Calculated properties

At the r2SCAN meta-GGA level, an YbGa2Al2(100) slab (I4/mmm) (8.3 Å thick layer) shows a separation of the film's two opposite outermost atomic planes of 6.589 Å and a minimum atomic pair distance r_min of 2.475 Å.
At the HSE06 hybrid DFT level, a NaH3ZnO3(100) slab (P42bc) (10.7 Å thick layer) shows a separation of the film's two opposite outermost atomic planes of 9.709 Å and a minimum atomic pair distance r_min of 0.957 Å.
At the HSE06 hybrid DFT level, a CsAsH(010) slab (C2/m) (11.3 Å thick layer) shows a separation of the film's two opposite outermost atomic planes of 8.701 Å and a minimum atomic pair distance r_min of 1.540 Å.
According to HSE06 hybrid DFT, an YHOSe(100) slab (P21/m) (10.3 Å thick layer) has a separation of the film's two opposite outermost atomic planes of 8.805 Å and a minimum atomic pair distance r_min of 0.967 Å.